Simulation summary

formula; system; method; remark; result
bare Ru(0001); trichloro(propyl)silane adsorbed, 1.01 nm² cell; r2SCAN+rVV10; -; "change in the cell's dipole moment on adsorption (positive if its positive end points outward) 0.58 e Å; change in work function on adsorption -1.06 eV; zero-point correction to the adsorption energy -0.03 eV; harmonic entropy of adsorption (250 °C, 1 bar) -185 J/(mol K)"
amorphous SiOCN with 11% H (modelled as Si40O40N18C10H14); one triplet O2 molecule, at one cell's bottleneck, in a ring of 8 Si, 1 C, 2 N and 5 O atoms, centred 2.12 Å from the nearest atom of the undisturbed glass, closest contact O to H 2.27 Å, at the transition state; r2SCAN+rVV10; "the glass is a bond-switching model; the search can miss sites where the gas takes an electron or reacts"; "harmonic wavenumber of the guest with the glass held still (highest mode) 1630 cm-1; harmonic wavenumber of the guest with the glass held still (2nd highest mode) 190 cm-1; harmonic wavenumber of the guest with the glass held still (3rd highest mode) 180 cm-1; harmonic wavenumber of the guest with the glass held still (4th highest mode) 150 cm-1; harmonic wavenumber of the guest with the glass held still (5th highest mode) 140 cm-1"
initially bare amorphous InGaZnO4, after adsorbing 6.0 HCl per nm²; 1.16 nm² cell; r2SCAN+rVV10; "a rebuilt layer, which a real surface needn't reach; one patch of a glass that a learned potential made"; "highest occupied level of the slab's upper half (relative to vacuum) -7.63 eV; lowest unoccupied level of the slab's upper half (relative to vacuum) -5.53 eV"
H + W system (two neutral atoms in free space); lowest electronic state found, the interaction energy over the bare nuclei's repulsion; scalar-relativistic r2SCAN; not checked against measurements; "screening function (0.3 Å apart) 0.140; screening function (0.35 Å apart) 0.112; screening function (0.4 Å apart) 0.0913"